Computed values

Task: estimate the vdW-DF-cx result for In₂AlP₂Sb in P3m1, trigonal (cell parameters taken from In₂GaP₂Sb).
Answer: density of states within about 0.2 eV of the Fermi energy 0.050 states/eV per atom